| compound | space group | case | functional | remark | CBM effective mass [m0] |
|---|---|---|---|---|---|
| ordered W0.25Mo0.75S2 | P-6m2 | -1.5% [11-20] uniaxial strain | r²SCAN | doubtful | 0.56 |